First-principles data

compound, space group, case, functional, remark, defect formation energy [eV]
ordered InAs0.5Sb0.5, Pmc2_1, "In_Sb^{×} defect, pure-element reservoirs, 32-atom supercell", LDA, doubtful: it includes the strain energy of another functional's geometry, 1.4